Calculated properties

formula  symmetry  case  theory  remark  result
triclinic GaAlS3  No. 2  selenium-on-sulfur substitution (Se_S) (next to 3 Al and 1 Ga), sublattice concentration 1/18  HSE06@PBE  doubtful: the cells may differ in a second way, such as a distortion that only some of them made, so their differences needn't come from the stated change  theoretical max. energy gap near EF 2.560 eV; theoretical HOMO-LUMO gap 2.560 eV
GeS  -  Cl substituting for S in a sheet, 1 in 16  HSE03  -  theoretical max. energy gap near EF 1.077 eV; theoretical HOMO-LUMO gap 0.000 eV; highest spin magnetic moment among all atomic sites 0.115 μB